First-principles data

Within LAK on r²SCAN geometries, a Zn atom (bonded to 5 O; to 6 O without the defect; 3.80 Å from the defect) at an O vacancy (charge 0; the missing O was bonded to 4 In; nearest metals In at 1.7 Å, In at 1.9 Å, In at 2.4 Å, In at 2.7 Å and In at 3.5 Å) in amorphous In-Ga-Zn oxide (In:Ga:Zn = 4:1:1) (remark: such values missed their lab check; a learned potential made the glass) is found to have a quadrupole coupling C_Q of ⁶⁷Zn of 14.4 MHz.

TiSb₂ [I4/mcm] (crystal structure from r2SCAN) was studied in r2SCAN meta-GGA, where its product ρλ of resistivity and mean free path (constant mean free path, along a) equals 82.0 ×10⁻¹⁶ Ω m², its product ρλ of resistivity and mean free path (constant mean free path, along c) equals 59.7 ×10⁻¹⁶ Ω m² and its product ρλ of resistivity and mean free path (constant mean free path, from the conductivity's mean over directions) equals 73.0 ×10⁻¹⁶ Ω m².

Within r²SCAN ΔSCF on r²SCAN+rVV10 geometries, a C atom (bonded to 3 H and O) of intact adsorbed Hf(MeCp)2Me(OMe) on dehydrated amorphous SiO₂ surface exposing strained silicon atoms and bearing 1.4 free OH groups per square nanometer (adsorption density 0.69 nm⁻²) (remark: its lab check passed, but had no case like this; one small patch, and a learned potential made the glass; the surface is metastable, as it has a lower form) is found to have a core-level C 1s binding energy (from the vacuum level of the adsorbate-free surface, calibrated to one measured line) of 291.92 eV.

one Pt atom on free-standing pristine monolayer 1H-NbS2 was studied in RPBE on rev-vdW-DF2 geometries (remark: not checked against measurements), where its barrier to pass through the sheet from where it lands equals 2.22 eV and its barrier to pass through the sheet from its deepest site equals 2.16 eV.

Within RPBE//rev-vdW-DF2, the reaction Ru(Me-amd)2(CO)2* + O* → Ru(Me-amd)2(CO)* + CO2* on Ru(0001) (Me-amd: N,N'-dimethylacetamidinate) (remark: only an estimate, as no saddle converged) is found to have an activation barrier from the separately adsorbed reactants of 1.09 eV.

a free pair of neutral scandium and titanium atoms (lowest state found, E(AB) − E(A) − E(B)) was studied in scalar-relativistic LDA (remark: not checked against measurements), where its interaction energy (0.5 Å apart) equals 912.2 eV, its interaction energy (0.6 Å apart) equals 531.2 eV, its interaction energy (0.7 Å apart) equals 299.9 eV, its interaction energy (0.8 Å apart) equals 172.7 eV, its interaction energy (0.9 Å apart) equals 107.1 eV and its interaction energy (1 Å apart) equals 67.53 eV.

gaseous TaF5(OMe2) (name: (dimethyl ether)pentafluorotantalum) was studied in r²SCAN-D4//ωB97X-D3(BJ) (remark: not checked against measurements), where its vertical ionization energy equals 11.42 eV, its adiabatic ionization energy (the cation is in loosely held pieces) equals 10.20 eV, its adiabatic electron affinity equals 0.16 eV and its anion vertical detachment energy equals 1.02 eV.

Within r²SCAN+rVV10 on rescaled rev-vdW-DF2 geometries, C in place of one Si atom 4.4 Å below the Si-terminated tetragonal WSi2(112) surface (remark: the same calculation in rev-vdW-DF2 missed its lab check on pure metals) is found to have a substitution energy (C taken from gaseous CH4 minus 2 H2, Si returned to solid Si) of 4.89 eV.

An O atom (bonded to 1 Ti at 1.80 Å and 2 Hf at 2.10 to 2.50 Å; 2.8 Å from the defect's centre; 1.9 Å into the amorphous HfO2 from the electrode's outer plane) at O on N's site (in the electrode's outer plane) in a stack of TiN(001)/a-HfO₂/TiN(001) stack with 5.2 extra O atoms per nm² was studied in LAK ΔSCF on r²SCAN geometries (remark: atoms' shifts narrowly missed their lab check; one small model of the interface; the stack has a lower, rebuilt form; the oxide's binding energies are probably too high), where its core-level O 1s binding energy (from the Fermi level, calibrated to one measured line) equals 529.72 eV.

Within r²SCAN+rVV10 on rescaled rev-vdW-DF2 geometries, a single substitutional P impurity in the surface plane of Mo(111) (remark: the same calculation in rev-vdW-DF2 missed its lab check on pure metals) is found to have a substitution energy (P taken from gaseous PH3 minus 3/2 H2, Mo returned to solid Mo) of -2.54 eV and a segregation energy (from the like site 5.2 Å deep, negative if this site is favored) of -2.79 eV.

the reaction Ta(NH3)I4* → Ta(NH2)I4* + H* on N-terminated ε-TaN(10-11) was studied in harmonic transition-state theory on RPBE//rev-vdW-DF2 (remark: only an estimate, as no saddle converged; further bonds break past the saddle), where its log10 of the forward rate constant in s⁻¹ (200 °C) equals 5.2, its log10 of the forward rate constant in s⁻¹ (300 °C) equals 6.5, its log10 of the forward rate constant in s⁻¹ (400 °C) equals 7.5 and its log10 of the backward rate constant in s⁻¹ (300 °C, per site at unit coverages) equals -3.2.

Within harmonic transition-state theory on r²SCAN+rVV10//rev-vdW-DF2, the cleavage of surface-bound acetylacetonate into adsorbed CH₃C(O)CHC(CH₂)O and one hydrogen adatom on the (0001) face of Co (acac: acetylacetonate) (remark: the same calculation in rev-vdW-DF2 missed its lab check on barriers) is found to have a log10 of the forward rate constant in s⁻¹ (200 °C) of 4.9, a log10 of the forward rate constant in s⁻¹ (300 °C) of 6.4, a log10 of the forward rate constant in s⁻¹ (400 °C) of 7.5 and a log10 of the backward rate constant in s⁻¹ (300 °C, per site at unit coverages) of 5.0.

An O atom (bonded to 4 In at 2.13 to 2.19 Å) in amorphous In-Ga oxide (In:Ga = 3:1) (defect-free, quenched sample 3) was studied in r2SCAN meta-GGA (remark: such values missed their lab check; a learned potential made the glass), where its quadrupole coupling C_Q of ¹⁷O equals -1.44 MHz and its field-gradient asymmetry η equals 0.83.

An In atom (bonded to 5 O; 3.46 Å from the defect) at an O vacancy holding one H (charge +1; as H on metal; the missing O was bonded to 1 In, 1 Ga and 1 Zn; nearest metals Ga at 1.9 Å, Zn at 2.3 Å, In at 2.6 Å, Zn at 3.0 Å and In at 3.5 Å) in amorphous mixed oxide of indium, gallium and zinc in the atomic proportions 4:2:3 was studied in LAK on r²SCAN geometries (remark: such values missed their lab check, which had only other elements; a learned potential made the glass), where its quadrupole coupling C_Q of ¹¹⁵In equals -150 MHz.

A C atom (bonded to 2 F, and to O and Ga of the surface) of intact adsorbed CF2 on amorphous InGaZnO₄ with 6.9 OH groups/nm² (adsorption density 0.86 nm⁻²) was studied in PBEsol ΔSCF on r²SCAN+rVV10 geometries (remark: not checked against measurements; one small patch, and a learned potential made the glass; the surface is metastable, as it has a lower form; a bond of the surface opens), where its core-level C 1s binding-energy shift (relative to C bonded to 2 F in gaseous CF2) equals -3.94 eV.

An O atom (bonded to C, and to Hf of the surface) of intact adsorbed acetic acid on amorphous HfO2 with 6.7 OH per nm² (coverage 0.84 per nm²) was studied in PBEsol ΔSCF on r²SCAN+rVV10 geometries (remark: its lab check passed, but had no case like this; one small patch, and a learned potential made the glass), where its core-level O 1s binding energy (from the vacuum level of the adsorbate-free surface, calibrated to one measured line) equals 537.29 eV and its core-level O 1s binding-energy shift (relative to the substrate's own line) equals 2.78 eV.